Simulation summary

According to vdW-DF-C09, CrFCl2 in Immm (+2% biaxial strain in the (001) plane, other dimensions held) has a largest local spin magnetic moment μ_spin of 2.882 Bohr magnetons, a strain energy of 8.884 meV atom⁻¹ and an average of the two in-plane principal stresses (tension taken as positive) of 3.826 GPa. According to AM05, CsRbIrCl4Br2 in I-4m2 (biaxial ε∥ = +3.6%, (001) plane) has a spin polarization P close to the Fermi level of -61.78 % and a largest local spin magnetic moment μ_spin of 0.567 Bohr magnetons.